Simulation summary

S1 Se1 Sn1 Zn1, 2D sheet
functional: DFT-PBE
remark: doubtful: it relaxed to a cell whose proportions differ from the given one's by over 8%
VBM depth below vacuum: 5.43 eV

PbSe, sheet
functional: DFT-PBE
remark: doubtful
VBM depth below vacuum: 6.39 eV

HfS2, sheet, +1.5% uniaxial strain in its plane, at right angles to a shortest lattice vector
functional: DFT-PBEsol
VBM depth below vacuum: 6.30 eV

Bi2 In2 Se1 Te5, 2D sheet
functional: PBE0@PBE
remark: doubtful
VBM depth below vacuum: 5.89 eV